Simulation summary

[transition-state theory on HSE06-D3(BJ)//r²SCAN+rVV10] amorphous HfO2 surface with an OH density of 6.7 nm⁻², reaction O-H* + HfCp2Me2 → O-Hf(C5H5)2Me* + CH4 (HfCp2Me2 = bis(cyclopentadienyl)dimethylhafnium) at a full inhibitor layer of butanethiol (bound by BuSH + OH* → C4H9S* + H2O; 3.3 per nm²), less one molecule per cell,, 1.19 nm² surface unit cell, gas-phase pressure of 10 Pa (remark: not checked against measurements; from a constrained structure, not a true saddle; one patch of a glass that a learned potential made; the top may be a constrained point on the way into the layer; with estimated vibrations): Arrhenius activation energy for reaction from the adsorbed state (250 °C) = 0.41 eV, decadic logarithm of the rate coefficient in s⁻¹ for reaction out of the adsorbed state at 250 °C = 7.4, log10 of the back-reaction rate constant in s⁻¹ at 250 °C = -11.0, log10 γ (γ = reaction probability per collision) at 250 °C = -2.7
[r²SCAN] zinc-blende GaAs, Se-on-As substitution (SeAs): selenium Bader net charge at a total defect charge of +1 = -0.80 e
[a collision-limit estimate on CCSD(T)//PBE0-D3(BJ)] gas-phase reaction V(iBu)Cl3 → VCl3 + iBu (remark: not checked against measurements; the program warned about an electronic state): log₁₀ of the upper-bound high-pressure-limit rate coefficient in s⁻¹ at 200 °C = -2.7, log₁₀ of the upper-bound high-pressure-limit rate coefficient in s⁻¹ at 300 °C = 1.3, log₁₀ of the upper-bound high-pressure-limit rate coefficient in s⁻¹ at 400 °C = 4.0
[r²SCAN+rVV10] initially bare NiAl(110), after adsorbing 17.3 Br per nm², 0.92 nm² cell (remark: a rebuilt layer, which a real surface needn't reach): pre-modification mean Bader charge of surface Ni that becomes bonded to 1 added Br = -1.81 e, mean net atomic charge (Bader) after modification, surface Ni with 1 added Br neighbors = -0.82 e, ⟨d(Ni–Al)⟩ of the intact back bonds before modification for surface Ni bonded to 1 of the added Br atoms = 2.431 Å, average length of the unbroken Ni–Al back bonds after surface modification, for surface Ni atoms with 1 added Br attached = 2.459 Å
[r²SCAN on r²SCAN+rVV10 geometries] bare NiSi (010) substrate (Pnma axes, b < a, c), reacted Mo(CO)6 (split into C5MoO5 (on Ni and Si) and CO (on Ni)), adsorbed at a surface density of 0.89 × 10¹⁴ per cm² (remark: the thin slab distorts; the surface is metastable, as it has a lower form; other products may be lower): adsorbate-modified work function = 4.96 eV
[LDA] m-phase Hf0.5Zr0.5O2 with P21/c symmetry, in-plane cell vectors of the polar phase's (001) plane scaled by +1% biaxial strain, own orientation of lowest energy, one special quasi-random Hf16Zr16O64 cell (remark: not checked against measurements): ⟨ε^S⟩, static relative permittivity = 19.1, clamped out-of-plane static dielectric constant with the long axis normal to the film and the 2-fold axis in-plane = 15.5, ε∞ (mean) = 5.17, smallest principal component of the clamped static dielectric tensor = 15.3, intermediate principal value of the clamped static dielectric tensor = 20.3, greatest principal value of the static relative permittivity tensor at zero strain change = 21.6
[optB86b-vdW] van der Waals stack of two oppositely oriented SnSe2 monolayers in the AbC AcB arrangement, ε_biaxial = +2%, registry given bottom first, anions in caps (remark: not checked against measurements; sensitive to the choice of valence shells): interlayer gap Δz between the interfacial atomic planes = 2.808 Å
[PBE0-D3(BJ)//ωB97X-D3(BJ)] gas-phase ion-pair process e⁻ + Hf(OH)2 → Hf(OH)⁺ + OH⁻ + e⁻ (remark: not checked against measurements): Eth (thermochemical, 0 K) = 10.31 eV
[RPBE + transition-state theory with a kT/h prefactor] an N dangling bond (backed by two Al and one Ga) near the interface of SiO2 on the polar faces of Al0.25Ga0.75N, 0.8 Å into the Al0.25Ga0.75N from interface 2, the N face, (000-1), of Al0.25Ga0.75N against SiO2, total charge 0, reaction: N• + H2 → N-H + H (remark: one path at one site in one model; not checked against measurements): log10 of the reverse-reaction rate per second with zero-point vibrational energy correction, 125 °C = 8.4, log10 of the reverse-reaction rate per second with zero-point vibrational energy correction, 400 °C = 10.5
[ωB97X-D3(BJ)] gaseous CuI2, name: copper diiodide: harmonic vibrational frequency of mode 1 of 4 (ascending order) = 4 cm⁻¹, harmonic vibrational frequency of mode 2 of 4 (ascending order) = 35 cm⁻¹, harmonic vibrational frequency of mode 3 of 4 (ascending order) = 162 cm⁻¹, harmonic vibrational frequency of mode 4 of 4 (ascending order) = 354 cm⁻¹
[PBE0-D3(BJ)] gas-phase reaction BH2(OiPr) → BH2(OH) + propene (remark: not checked against measurements): ΔH^‡(298 K), single step = 241.6 kJ/mol, molar entropy of activation for one step at 298 K and 1 bar = 15 J/(mol K)
[r²SCAN+rVV10] tetragonal (P42/nmc) HfO2 with P on 12.5% of the cation sites and compensating vacancies on 3.12% of the cation sites, stress-free, one quasi-random Hf27P4O64 cell (remark: the tetragonal cell is distorted, and is tetragonal only on average): mean net Bader charge of P = 3.88 e, mean net Bader charge of Hf = 2.73 e, mean net Bader charge of O = -1.39 e
[CCSD(T)//ωB97X-D3(BJ)] vapor-phase conversion of NbBr5 and AlH(CH3)2 into NbHBr4 and Al(CH3)2Br by exchange of ligands (remark: not checked against measurements): heat of reaction ΔH at 298 K = -75.3 kJ/mol
[harmonic transition-state theory on RPBE//rev-vdW-DF2] scission of chemisorbed CH3C(O)CC(CH3)O into adsorbed CH3CCC(CH3)O and adsorbed O on CsCl-type RuSi(110) with Ru/Si termination: log₁₀ of the forward rate constant kf (s⁻¹) at 200 °C = -4.2, log₁₀ of the forward rate constant kf (s⁻¹) at 300 °C = -1.3, log₁₀ of the forward rate constant kf (s⁻¹) at 400 °C = 0.7, log10 kb (s⁻¹ per site, unit coverages) at 300 °C = 2.6
[ωB97M-V without VV10//ωB97X-D3(BJ)] gaseous BMe2(OH), name: hydroxydimethylborane (remark: not checked against measurements): mean electronic polarisability at zero frequency = 6.72 Å³
[r²SCAN] amorphous In-Ga-Zn oxide (In:Ga:Zn = 4:2:3), O atom (bonded to 3 In and 1 Zn; to 3 In without the defect; 3.03 Å from the defect) at an O vacancy holding one H (charge -1; as H on metal; the missing O was bonded to 1 In, 1 Ga and 2 Zn; nearest metals Zn at 1.6 Å, In at 2.0 Å, In at 2.2 Å, Zn at 2.3 Å and Ga at 3.0 Å) (remark: such values missed their lab check; a learned potential made the glass; it may ionize in a larger cell; metals trap two of the electrons, and in HSE06 such forms are almost never as stable as charge +1): ¹⁷O C_Q = 3.64 MHz, quadrupole asymmetry parameter η = 0.60
[r²SCAN+rVV10] vitreous Zn2SiO4, reaction Si-O + HF → Si-F + H-O of one molecule with one Si-O bond, at one 1.64 Å bond picked for a low transition state, with the attacked Si bonded to 4 O, and the leaving O to 1 Si and 2 Zn at angles of 108° and 125° to the bond, with the molecule beside it, before it reacts (remark: a learned potential made the glass; other bonds change too; the molecule is no longer intact at the start): atoms-in-molecules (AIM) charge on the Si undergoing attack = 3.23 e, Bader charge q(O) of the leaving atom = -1.48 e, net Bader charge on the reacting molecule's F = -0.78 e, QTAIM charge of the transferred H atom = 0.70 e
[DD-RSH-CAM] 3C-SiC (F-43m), Rh on Si's site (remark: less sure for a partly filled d or f shell; a lower state may be missing): (1+/0) CTL above the VBM = 1.83 eV, (1+/0) CTL below the CBM = 0.61 eV, (0/1−) CTL above the VBM = 2.30 eV, (0/1−) CTL below the CBM = 0.14 eV
[transition-state theory on HSE06-D3(BJ)//r²SCAN+rVV10] amorphous Si3N4 with 4.3 NH2 and 4.3 NH per nm², carrying the product of N-H* + Mo(NtBu)2(NMe2)2 → N-Mo(NtBu)2(NMe2)* + HNMe2, reaction Mo(NtBu)2(NMe2)* + H2 → MoH(NtBu)2* + HNMe2, 2.33 nm² cell, gas at 10 Pa (remark: not checked against measurements; its edge-sharing tetrahedra may be unusually reactive; one patch of a glass that a learned potential made; the reference surface relaxed to a lower form; the slab has a lower form): log10 of the back-reaction rate constant in s⁻¹ at 250 °C = 4.1, log10 γ (γ = reaction probability per collision) at 250 °C = -15.7
[HISS] InGaZnO4 (P2/m), Ir on Ga's site, with its cations ordered, net spin 1 μB at charge +1 and 2 μB at charge 0 (remark: such values missed their lab check): Franck–Condon relaxation energy in charge state +1 after a vertical transition from charge state 0 = 1.29 eV, Huang–Rhys factor for lattice relaxation after the charge-state change 0 → +1, evaluated in charge state +1 = 27, accepting-mode phonon energy ħΩ for charge state +1, along the +1/0 configuration coordinate = 45 meV, Franck–Condon relaxation energy in charge state 0 after a vertical transition from charge state +1 = 1.31 eV, Huang–Rhys factor for lattice relaxation after the charge-state change +1 → 0, evaluated in charge state 0 = 31, accepting-mode phonon energy ħΩ for charge state 0, along the +1/0 configuration coordinate = 39 meV
[a collision-limit estimate on PBE0-D3(BJ)] gas-phase reaction [Zn(OMe)2]2 → 2 Zn(OMe)2 (remark: not checked against measurements): log₁₀ of the upper-bound high-pressure-limit rate coefficient in s⁻¹ at 200 °C = 0.2, log₁₀ of the upper-bound high-pressure-limit rate coefficient in s⁻¹ at 300 °C = 3.4, log₁₀ of the upper-bound high-pressure-limit rate coefficient in s⁻¹ at 400 °C = 5.6
[PBE0-D3(BJ)] gaseous ReCp(CO)2(NH3): permanent electric dipole moment = 6.32 D, orbital energy of the HOMO = -5.43 eV, calculated energy difference between the LUMO and the HOMO = 4.40 eV, zero-point energy (ZPE) = 371.8 kJ/mol, S°(298 K) = 444 J/(mol K), harmonic vibrational frequency of the most intense IR band = 1969 cm⁻¹
[r²SCAN+rVV10] polar orthorhombic (Pca21) HfO2 with Ba on 9.38% of the cation sites and compensating vacancies on 4.69% of the O sites, stress-free, one quasi-random Hf29Ba3O61 cell, single domain, axis 1 the long one and 3 along the polarization as counted from fluorite (remark: a more distorted form of the stress-free polar phase is lower): clamped-ion piezoelectric constant e33 = 0.51 C m⁻², e33 (internal-strain contribution) = -2.20 C m⁻², clamped-ion elastic constant C33 = 402 GPa
[rev-vdW-DF2] C2H5* dissociation to CH3CH* + H* at the (10-11) surface of ruthenium (remark: not checked against measurements): ΔE_rxn (species adsorbed separately) = -0.51 eV
[r²SCAN+rVV10] clean W(110), triethylaluminium adsorbed on a full inhibitor layer of aniline (bound by aniline → C6H6N* + ½ H2; 2.0 per nm²), less one molecule per cell,, supercell area of 1.48 nm² (remark: not checked against measurements): ΔE_ads for the molecularly adsorbed state (negative = stable) = -2.55 eV
[PBEsol+SOC + Landauer transport] Σ19 (331)[1-10] symmetric tilt grain boundary in bcc Ta (remark: the same calculation in r2SCAN missed its lab check; may depend on the cell's size): specific resistance (resistance × area) = 0.768 fΩ m², mean probability of electron backscattering at the interface = 57.3 %, Landauer conductance divided by cross-sectional area = 0.7463 ×10¹⁵ S/m²
[rev-vdW-DF2] Ta(CH3OH)(NH) adsorbed on the nitrogen-terminated (10-11) face of epsilon-phase TaN: closest Ta(ads)–N(surf) contact = 2.09 Å, minimum Ta(ads)-Ta(surf) bond distance = 2.69 Å, closest N(ads)–Ta(surf) contact = 2.17 Å, intramolecular C–H bond length of the adsorbed species = 1.10 Å, intramolecular Ta–O bond length of the adsorbed species = 2.18 Å, intramolecular C–O bond length of the adsorbed species = 1.45 Å
[scalar-relativistic r²SCAN] isolated Zr⁰–Ba⁰ atom pair, vs. Ecm, classical scattering on the repulsive part of V(r), lowest state found (remark: not checked against measurements): transport cross section at 100 eV = 5.75 Å², transport cross section at 300 eV = 3.60 Å², transport cross section at 1000 eV = 1.94 Å², transport cross section at 3000 eV = 1.04 Å²
[HSE06] near-interface oxygen vacancy in a-Al2O3/a-InGaZnO4, site in the amorphous InGaZnO4 film, 5.1 Å off interface 1, bonds to 2 gallium and 2 zinc (remark: one site in one model; a metastable level; the glass itself may hold the carrier; this method missed its lab check; includes rebonding): energy of the vertical 0 → +1 charge transition level measured from the valence band edge of amorphous InGaZnO4 = 1.18 eV, Franck-Condon shift in the final state of the 0 → +1 charge transition = 1.28 eV, configuration coordinate displacement ΔQ for the +1/0 transition = 7.8 amu^½ Å
[r²SCAN] S at the Σ3 (112)[1-10] symmetric tilt grain boundary in fcc Ir, substituting for Ir, 5.52 solute atoms per nm²: nearest-neighbor S-Ir distance (shortest) = 2.29 Å, d_min(S-S) = 2.72 Å, Bader-analysis charge state of the sulfur solute (negative = electrons gained) = -0.19 e, expansion normal to the boundary relative to the clean boundary = 0.16 Å
[r²SCAN ΔSCF on HSE06 geometries] pseudomorphic In0.5Al0.5As layer on an In0.5Ga0.5As(001) substrate, mean line of the regular In atoms inside the In0.5Al0.5As in a stack (remark: one small model of the interface; the alloy is an ordered stand-in; includes this model's interface dipole): core-level shift (CLS) of In 3d from its mean binding energy at interior sites of the In0.5Ga0.5As = 0.09 eV
[PBE0-D3(BJ) on r²SCAN+rVV10 geometries] organosilicate glass (SiCOH) with CH3/Si = 1/3 (Si30C10O55H30 model), reaction Si-O + HCl → Si-Cl + H-O of one molecule with one Si-O bond, one typical bond, r = 1.62 Å, θ(Si–O–Si) = 132°, nearest neighbors of attacked Si: 4 O, of leaving O: 2 Si (remark: the glass is a bond-switching model): calculated Γ-point band gap of the cell before the molecule is introduced = 7.95 eV, calculated Γ-point band gap of the supercell in the pre-reaction complex = 7.95 eV, calculated Eg(Γ) of the product cell = 7.98 eV